First-principles data

Calculations on the reaction CoCp(CO)2 → C7H4CoO2* + H* (by C-H scission; CoCp(CO)2 = dicarbonyl(cyclopentadienyl)cobalt) on bare Cu(111) (0.88 nm² cell) with rev-vdW-DF2//r2SCAN+rVV10 (remark: r2SCAN+rVV10 missed its lab check on barriers) yield a transition-state energy (relative to the separated reactants) of 0.41 eV.

Calculations on the reaction Y(MeCp)3 → Y(MeCp)2* + MeCp* (Y(MeCp)3 = tris(methylcyclopentadienyl)yttrium) at a full inhibitor layer of aniline (bound by aniline → C6H6N* + ½ H2; 4.5 per nm²) on clean (100)-oriented TiN surface (1.78 nm² supercell) with r2SCAN+rVV10 (remark: not checked against measurements; a surface atom is drawn up, over an unknown barrier; from a constrained structure, not a true saddle; its electronic state is in doubt) yield a transition-state energy (relative to the separated reactants) of 4.59 eV, an activation barrier (from the adsorbed state) of 5.15 eV and a shift of the transition-state energy by the inhibitor (inhibited less uninhibited surface, each at its best site) of 5.22 eV.

With HSE06-D3(BJ)//r2SCAN+rVV10, we obtain for the reaction [C2H6N]* + Ru(tmm)(CO)3 → [C2H6N]Ru(tmm)(CO)2* + CO (Ru(tmm)(CO)3 = tricarbonyl(trimethylenemethane)ruthenium) at a full inhibitor layer of (dimethylamino)trimethylsilane (bound by SiMe3(NMe2) → SiC3H9* + C2H6N*; 0.7 per nm²) on dried a-SiO₂ substrate with strained Si exposed at the surface and free OH at 1.4 groups/nm² (1.45 nm² supercell) (remark: not checked against measurements; an unconfirmed saddle; one patch of a glass that a learned potential made; the slab has a lower form) a transition-state energy (relative to the separated reactants) of 1.51 eV and an activation barrier (from the adsorbed state) of 2.30 eV.

Calculations on the reaction [C5H7O2]* + MoCl5 → Cl* + [C5H7O2]MoCl4* at a full inhibitor layer of acetylacetone (enol) (bound by Hacac + OH* → C5H7O2* + H2O; 3.3 per nm²) on a-HfO₂ slab with 6.7 surface OH per nm² (1.19 nm² supercell) with HSE06-D3(BJ)//r2SCAN+rVV10 (remark: not checked against measurements; its electronic state is in doubt; one patch of a glass that a learned potential made) yield a transition-state energy (relative to the separated reactants) of 0.63 eV and a reaction energy (from the separated reactants to the adsorbed products) of -0.13 eV.